Computed values

Formula & Symmetry & Functional & Remark & θ$_{D}$ from elastic constants [K] \\
\hline
HfZr2Ru3Ge2Si & Amm2 & MACE-MPA-0 (machine-learned potential) & - & 400.9 \\
orthorhombic Ga$_{2}$In$_{2}$P$_{3}$As & Cmm2 & PBEsol & - & 329.0 \\
V3C & Cmcm & PBEsol & - & 710.1 \\
Sr2Ni4SiGe & P21/m & PET-OMat-S (machine-learned potential) & - & 271.1 \\
triclinic In$_{4}$Ga$_{3}$Te$_{6}$Se & P$\bar{1}$ & PBEsol & - & 195.4 \\
VCu2 & P6/mmm & PBEsol & - & 478.6 \\
Mg6STeSe4 & C2/m & HSE06 & - & 389.5 \\
triclinic Zn$_{2}$Cd$_{4}$S$_{5}$Se & P1 & HSE06 & - & 252.0 \\
Y2Cr3FeCo2C2 & Fmmm & r2SCAN & not the ground state; doubtful & 423.1 \\
HfZr2N3 & P21/m & r2SCAN & - & 592.8 \\
trigonal Al$_{2}$B$_{2}$P$_{3}$As & P3m1 & PBEsol & - & 544.5 \\
orthorhombic La$_{2}$YLuO$_{4}$Te$_{2}$ & Amm2 & HSE06 & - & 249.2 \\
K2HfH4F2 & Amm2 & r2SCAN & - & 379.1 \\
orthorhombic InAl$_{4}$P$_{2}$As$_{3}$ & Imm2 & MACE-MPA-0+D3(BJ) (machine-learned potential) & - & 361.8 \\
trigonal Pu$_{2}$TaRh$_{9}$ & P$\bar{3}$m1 & r2SCAN & - & 351.2 \\
triclinic Sr$_{3}$CaAl$_{4}$O$_{10}$ & P1 & rigid-ion Morse (force field) & - & 459.1 \\
monoclinic ordered Hf$_{0.5}$Ti$_{0.5}$V$_{5}$ & C2/m & PET-OMAD-S (machine-learned potential) & - & 266.9 \\
monoclinic LaZnAl & C2/m & HSE06 & - & 321.7 \\
tetragonal MgYPt$_{2}$ & P4/mmm & r2SCAN & doubtful: it relaxed to a cell whose proportions differ from the given one's by over 8% & 227.0 \\
orthorhombic HfCo$_{6}$Zn$_{5}$ & Cmmm & PBEsol & - & 410.6 \\
monoclinic AcHO$_{2}$ & P2$_{1}$/m & PBEsol & - & 288.0 \\
MgAgInS3 & Cm & PBEsol & - & 231.4 \\
tetragonal Y$_{2}$NiZn & P4/mmm & PBEsol & - & 294.3 \\
orthorhombic B$_{3}$AlNP$_{3}$ & Amm2 & MACE-MPA-0 (machine-learned potential) & - & 718.6 \\